DFT results

Hf3GeO8 in P2 was studied in r2SCAN meta-GGA (remark: without LO-TO splitting), where its highest zone-center phonon frequency equals 787 cm-1.